Computed values

| Crystal | Symmetry | Method | Density [g/cm³] | Energy above competing phases [meV/atom] | Cohesive energy [eV/atom] |
|---|---|---|---|---|---|
| PbLaSbO6 | P6322 | r²SCAN | 6.94 | 14 | 4.95 |